Calculations on NaNCO [R3m] (biaxially strained by +2.4% in the (0001) plane, cell otherwise fixed) with LDA yield a calculated direct band gap of 4.423 eV.
In experiments on Au3Cu (Pm-3m), the resistivity is 3.7 μΩ cm (ordered L1_2, 298 K, phonon part only, residual resistivity subtracted). With r2SCAN, we obtain for Au3Cu [Pm-3m] a room-temperature resistivity of 5.0 μΩ cm.
With PBEsol, we obtain for CdZn2S3 [P3m1] a lowest q = 0 optical phonon frequency ν_opt (minus sign if imaginary) of 43.19 cm-1, a lattice thermal conductivity (κ_xx + κ_yy + κ_zz)/3 at 300 K of 10.51 W/(m·K), a κ_L (⊥ c, 300 K) of 11.03 W/(m·K), a lattice thermal conductivity κ_L along c at 300 K of 9.483 W/(m·K) and an average κ_L at 300 K (isotopically pure) of 11.12 W/(m·K).
As measured, CsAu (CsCl type, Pm-3m) at ambient pressure has an optical gap of 2.6 eV (298 K). Calculations on CsAu [Pm-3m] (at 1.5 GPa) with PBEsol yield a calculated E_g of 0.66 eV.